| compound | space group | functional | remark | result |
|---|---|---|---|---|
| SrMgVF6 | P-31c, no. 163 | r2SCAN+U | - | shear modulus 27.9 GPa; Young's modulus 74.1 GPa; Poisson ratio 0.33; density 3.59 g/cm³; hydrostatic bulk modulus 71.2 GPa; universal anisotropy index 1.1 |
| lithium bicarbonate | P-1, no. 2 | r2SCAN+rVV10 | - | nearest neighbours (H–O) 1.02 Å; nearest neighbours (C–O) 1.26 Å; nearest neighbours (Li–O) 1.94 Å |
| Ir2AgGa2 | P4/mbm, no. 127 | r²SCAN | metallic, and in good metals electrons carry most of the heat | bulk over shear modulus 3.63; longitudinal sound speed 4.38 km/s; transverse sound speed 1.97 km/s; mean sound speed 2.22 km/s; Debye temperature 266 K; minimum lattice thermal conductivity 0.75 W/(m K) |
| Mg2AlTaN4 | Pmn21 | r²SCAN | - | nearest neighbours (Al–N) 1.89 Å; nearest neighbours (Ta–N) 1.93 Å; nearest neighbours (Mg–N) 2.06 Å |